Calculated properties

| formula | space group | case | method | remark | result |
|---|---|---|---|---|---|
| H-terminated Si(100)-(2×1) (one H per dimer atom) | - | C atom (in C8H18N2Ni; bonded to 2 N and C) of the adsorbed product of the step Si-H* + Ni(iPr-amd)2 → Si-Ni(iPr-amd)* + HiPr-amd (iPr-amd = N,N'-diisopropylacetamidinato), 0.85 nm⁻² coverage | r2SCAN ΔSCF on r2SCAN+rVV10 geometries | not checked against measurements; the product may have lower forms; less sure, as electrons probably drifted into a level that the hole pulls down | C 1s CLS relative to C coordinated to 4 H in an isolated CH₄ molecule 0.33 eV; screening contribution to the C 1s binding energy shift with respect to C bound to 4 H atoms in gaseous CH₄ -3.14 eV |
| H₂O₂(ads) → OOH(ads) + H(ads) on acetylacetonate-covered Ir(111) (3.1 ligands/nm²) | - | 1.61 nm² cell, acac: acetylacetonate | harmonic transition-state theory on r2SCAN+rVV10//rev-vdW-DF2 | the same calculation in rev-vdW-DF2 missed its lab check on clean surfaces' barriers; the layer has a lower arrangement that the search missed; the search may have missed a lower arrangement of the layer; any barrier to entering the layer is left out | log10 γ (reaction probability per gas-phase collision with the surface, no blocking by the layer, 300 °C) -2.1 |
| aqueous hydrolysis of the B-N bond in the boron nitride cluster model B(NH₂)(OH)-NHB(NH₂)₂ | - | associative pathway in pure water, 3 extra explicit H2O | ωB97M-V/C-PCM//B3LYP-D4 | this method missed its lab check | largest free energy barrier at 25 °C measured from the reactants or any preceding minimum 90.5 kJ/mol; log10 k (Eyring, per bond, k in s⁻¹, 25 °C, pure water) -3.1 |
| dissociation SiH₃Cl* → SiH₃* + Cl* on the mixed Ru/Si-terminated RuSi(110) surface (CsCl structure) precovered with 6.2 CO per nm² | - | surface cell area 0.97 nm² | rev-vdW-DF2 | - | r(Si···Cl) of the scissile bond in the transition structure 2.41 angstrom; ν_imag of the transition state (magnitude, slab frozen) 124 cm⁻¹; net Bader charge of the adsorbate at the transition state -0.18 e; ZPE(TS) − ZPE(reactant state) -0.02 eV |
| α-quartz SiO₂(0001) with 9.7 geminal silanols per nm², after adding 2.8 HF per nm² | - | one impact of a neutral 25 eV Ar atom, normal incidence, aimed 0.1 Å from the highest Si atom, on a line passing 1.57 Å from H 1.6 Å above the top and 1.78 Å from O 1.6 Å above the top, slab at 0 K, depth measured below the host's highest atom, negative above it | r2SCAN molecular dynamics | the total energy wasn't well conserved; one trajectory, not a mean | kinetic energy (KE) of the substrate atoms at a simulation time of 1.2 fs 0.00 eV; kinetic energy (KE) of the substrate atoms at a simulation time of 7.1 fs 0.00 eV; kinetic energy (KE) of the substrate atoms at a simulation time of 13 fs 0.02 eV; kinetic energy (KE) of the substrate atoms at a simulation time of 19 fs 0.33 eV; kinetic energy (KE) of the substrate atoms at a simulation time of 25.2 fs 1.40 eV; kinetic energy (KE) of the substrate atoms at a simulation time of 31.6 fs 2.46 eV |
| amorphous gallium zinc oxide with an atomic Ga:Zn ratio of 1:1 | - | O atom (bonded to 2 Ga and 1 Zn; 3.07 Å from the defect) at interstitial H (charge -1; as H on metal; nearest metals Zn at 1.6 Å, Ga at 1.8 Å, Zn at 2.4 Å, Ga at 3.0 Å and Zn at 3.1 Å) | LAK on r2SCAN geometries | such values missed their lab check; a learned potential made the glass; usually not the lowest form at this charge | ¹⁷O NMR quadrupolar coupling parameter C_Q 5.06 MHz |
| hydroxylated m-ZrO₂(1̄11) slab with 4.5 bridge-bonded OH per nm² of surface | - | surface Zr atom (bonded to 6 O, and to N of the adsorbate; 1.5 Å below the adsorbate-free surface's top heavy atom; one of 2 alike) beside intact adsorbed Sn(NMe2)4, 0.75 nm⁻² coverage | r2SCAN on r2SCAN+rVV10 geometries | a bond of the surface opens; less sure, as electrons probably drifted into a level that the hole pulls down | final-state Bader charge of Zr, including the core-hole charge 2.67 e |
| gaseous PbH4 | - | name: lead tetrahydride | G0W0@ωB97X-D3(BJ)//ωB97X-D3(BJ) | not checked against measurements | EB of occupied level 2 (numbered from the HOMO, degenerate levels grouped) 18.3 eV |
| clean (111) surface of rhodium | - | Si atom (in SiH; bonded to H, and to 3 Rh of the surface) of reacted SiH2 (split into SiH (on Rh) and H (on Rh)), 1.01 nm⁻² coverage | PBEsol ΔSCF on r2SCAN+rVV10 geometries | not checked against measurements; other products may be lower | work-function-corrected Si 2p3/2 binding energy shift vs. Si with 2 bonded H neighbours in SiH₂ vapour (Φ of the adsorbate-free surface added) -3.94 eV |
| interstitial O near the interface of Hf0.5Zr0.5O2/SiO2 on Si(001) | - | 0.7 Å into the amorphous SiO2 from interface 2, the first interface of SiO2 with Hf0.5Zr0.5O2, bonded to 1 Hf + 2 Zr at charge 0, bonded to 1 Hf + 2 Si at charge -2 | HSE06 hybrid DFT | one site in one model; one charge is only metastable; the defect moves or rebonds away from this site; its depth differs with its charge; this method missed its lab check | E(0/-2) − EV, with EV of Si -1.29 eV; (0/-2) charge transition level below the CBM of Si 2.41 eV; defect level (0/-2) above EV of a-SiO₂ 2.19 eV; separation between the amorphous SiO₂ conduction-band edge and the 0/-2 trap level, EC − Et 5.29 eV; defect level (0/-2) above EV of a-Hf₀.₅Zr₀.₅O₂ 1.83 eV; separation between the amorphous Hf₀.₅Zr₀.₅O₂ conduction-band edge and the 0/-2 trap level, EC − Et 3.47 eV |
| H-covered InP(001)-2×2 | - | reaction In(CH3)3(g) + H* → In(CH3)2* + CH4(g) (exchange with a surface group; the molecule's C atom bonds to the surface group's H atom, and the rest of the molecule stays on the surface) at a surface P atom, one H on each dimer, 1.39 nm² cell | transition-state theory on HSE06-D3(BJ)//r2SCAN+rVV10 | not checked against measurements | log10 of the reaction rate per free site in s⁻¹ from the gas at 1 Torr and 400 °C 1.8; log10 of the reaction rate per free site in s⁻¹ from the gas at 1 Torr and 550 °C 1.6; log10 of the reaction rate per free site in s⁻¹ from the gas at 1 Torr and 700 °C 1.4; log₁₀ of the first-order rate constant for reaction from the adsorbed state, in s⁻¹, at 400 °C 6.1; log₁₀ of the first-order rate constant for reaction from the adsorbed state, in s⁻¹, at 550 °C 7.2; log₁₀ of the first-order rate constant for reaction from the adsorbed state, in s⁻¹, at 700 °C 8.0 |
| reaction Zr(CH3)2Cp2* + H* → Zr(CH3)2(Cp)* + CpH* on Si-terminated ZrSi2(021) (axes c < a < b) | - | - | rev-vdW-DF2 | the saddle is only one stage's, and another may be higher; a much lower path may exist; DFT didn't follow the whole path | r(Zr···C) of the scissile bond in the transition structure 2.49 angstrom; d(C–H) at the transition state for the incipient bond 1.64 angstrom; ν_imag of the transition state (magnitude, slab frozen) 579 cm⁻¹; net Bader charge of the adsorbate at the transition state -1.39 e; ZPE(TS) − ZPE(reactant state) -0.18 eV |
| hydroxylated anatase TiO2(001), with 4.7 terminal OH per nm² | - | C atom (in C2H3O2; bonded to 3 H and C) of the adsorbed product of the step OH* + AcOH → OAc* + H2O, coverage 0.78 per nm² | HSE06 ΔSCF on r2SCAN+rVV10 geometries | the real surface's full reconstruction is left out; the product may have lower forms | binding energy Eb of the carbon 1s level with respect to the vacuum level of the surface without adsorbates (calibrated to one measured line) 290.55 eV |
| monoclinic gallium sesquioxide | - | vacancy–S complex (v_{Ga}–S_{O}), Ga site: 4-fold O coordination, mean distance 1.84 Å, O site: 3-fold Ga coordination, mean distance 1.87 Å, net moment 0 μB (q = +1) and 1 μB (q = 0) | HSE06 hybrid DFT | one charge is never the lowest (negative U); the same atoms are lower as another defect; it has rearranged away from the named sites; from an extrapolated curve; such barriers missed their lab check, and real ones can be far lower | classical thermal barrier for electron capture from the 1D configuration-coordinate model, starting charge state +1 0.66 eV; Marcus barrier for electron capture in charge state +1 0.45 eV |
| reaction Co(acac)2* → Co(CH3C(O)CHC(CH2)O)(acac)* + H* on Si-terminated CoSi2(111) precovered with 16.1 Si per nm² | - | 1.49 nm² cell, acac: acetylacetonate | harmonic transition-state theory on r2SCAN+rVV10//rev-vdW-DF2 | the same calculation in rev-vdW-DF2 missed its lab check on clean surfaces' barriers; may be too fast, as any rise to the separated fragments isn't counted; may be bound too weakly, as this method favours another spin | log10 of the forward rate constant in s⁻¹ at 200 °C 2.4; log10 of the forward rate constant in s⁻¹ at 300 °C 4.0; log10 of the forward rate constant in s⁻¹ at 400 °C 5.2; log10 of the reaction probability per incident gas molecule at 300 °C 0.0 |
| P-3m1 HfS₂ doped with 1.7×10^21 cm^-3 N on S sites (5.56% substitution) | - | ordered uncharged dopants in a bulk layered crystal, r2SCAN+rVV10-optimized lattice of the undoped material, spin-orbit effects ignored | HSE06 on r2SCAN+rVV10 geometries | not checked against measurements | rigid-band Fermi energy measured downward from the valence band edge of the dopant-free host at matched hole density 0.273 eV; rigid-band DOS at EF of the host at the same p-type carrier concentration 1e+22 per eV per cm³ |
| SiOCN (amorphous, 11 at% H, model formula Si₄₀O₄₀N₁₈C₁₀H₁₄) | - | reaction Si-C + CH3OH → Si-OCH3 + H-C of one molecule with one Si-C bond, representative scissile bond of 1.84 Å, attacked Si center bearing 1 O and 3 C, departing C bearing 2 H and 2 Si, angled 105°, 109° and 114° from that bond | transition-state theory on r2SCAN+rVV10 | not checked against measurements; the glass is a bond-switching model; may be several orders of magnitude too high; no tunnelling or back reaction | log10 rate coefficient (s⁻¹, molecule already at the bond, 25 °C) -45.9; log10 per-bond rate (s⁻¹, equilibrated with 1 bar of gas, 25 °C) -45.9 |
| CuAu-ordered Ga₀.₅Al₀.₅As | - | Pb-for-Al substitution (Pb_{Al}), ordered alloy | DD-RSH-CAM | spin-orbit coupling matters here, and is left out; this method missed its lab check | Ec − ε(0/-) 0.17 eV |
| w-aluminium nitride | - | Y–Mg complex (Y_{Al}–Mg_{Al}), most stable geometry for each charge state | HSE06 hybrid DFT | not checked against measurements | Ω_rel at q = 0 16.3 Å3; slope of the defect formation energy versus biaxial strain in the (001) plane (tensile positive) for charge state 0 -435 meV/%; lowest slope of formation energy vs. tensile strain among defect orientations, uniaxial stress along [100], charge 0 -158 meV/%; rate of change of the formation energy with uniaxial-stress tensile strain along [100], q = 0, highest value over orientations -147 meV/% |
| β-Si₃N₄(0001) with surface densities of 6.0 nm⁻² for NH₂ and 6.0 nm⁻² for NH | - | band of the C-H stretch of CH bonded to two C and Ru (4 modes per cell) at the reacting site after the step N-H* + Ru(EtCp)(dmpd) → N-Ru(EtCp)* + Hdmpd (dmpd = 2,4-dimethylpentadienyl), cell area 1.5 nm² | r2SCAN+rVV10 | not checked against measurements; the product may have lower forms | IIR per cell (E ⊥ surface) 2.8 km/mol |
| interstitial H near the interface of SiO₂ on Si₀.₇₅Ge₀.₂₅(110) strained to Si | - | depth 2.2 Å in Si₀.₇₅Ge₀.₂₅ (interface 1), 2-fold Si coordination for q = +1, 1-fold for q = -1 | HISS | one site in one model; the same calculation in HSE06 missed its lab check | effective correlation energy U_eff at charge state 0 0.46 eV |
| monoclinic hafnium(IV) oxide | P2₁/c | P-for-O substitution (P_{O}), O_3c site, off-site P, defect charge -1, N_def = 1×10²⁰ cm⁻³, scattering by carriers omitted, directional average | r2SCAN + T-matrix and Boltzmann transport | this method missed its lab check on dopants that give free carriers; the defect's scattering is probably a little low; the host's anharmonic force constants fit less well than usual | decrease in the lattice contribution to the thermal conductivity at 300 K 23 %; 300 K thermal resistivity rise due to defects 23 m K/kW |
| amorphous mixed oxide of indium, gallium and zinc in the atomic proportions 2:1:3 | - | O atom (bonded to 4 Zn; 3.16 Å from the defect) at an O vacancy (charge 0; the missing O was bonded to 1 In and 3 Zn; nearest metals In at 1.4 Å, Zn at 1.9 Å, Zn at 2.0 Å, Zn at 2.2 Å and Zn at 3.2 Å) | r2SCAN meta-GGA | not checked against measurements; a learned potential made the glass; with the core hole its sign may differ | O 1s binding energy shift in the initial-state approximation, relative to the O mean in the pristine film -0.22 eV; initial-state O 1s core-level shift (CLS) from the same atom's binding energy in the pristine structure -0.07 eV |
| α-aluminum(III) oxide | - | W-for-Al substitution (W_{Al}), total magnetic moment 0 μB for q = -3 and 1 μB for q = -4 | DD-r2SCAN | one charge is never the lowest (negative U); a lower electronic state was found; an unsure charge correction; a lower state was found; from an extrapolated curve; such values missed their lab check | reorganisation energy λ for q = -4, starting at the q = -3 equilibrium geometry 2.83 eV |